Simulation summary

Pd₂Si (P6̄2m), Fe₂P-type, uniaxial tension along [101̄0], other stress components relaxed / r2SCAN (remark: past the first instability in r2SCAN) / separation of the palladium–silicon neighbours most extended by the load at 5% applied tensile strain 2.476 angstrom / separation of the palladium–silicon neighbours most extended by the load at 7.5% applied tensile strain 2.516 angstrom / separation of the palladium–silicon neighbours most extended by the load at 10% applied tensile strain 2.559 angstrom / separation of the palladium–silicon neighbours most extended by the load at 12.5% applied tensile strain 2.620 angstrom / separation of the palladium–silicon neighbours most extended by the load at 15% applied tensile strain 2.692 angstrom / separation of the palladium–silicon neighbours most extended by the load at 17.5% applied tensile strain 2.777 angstrom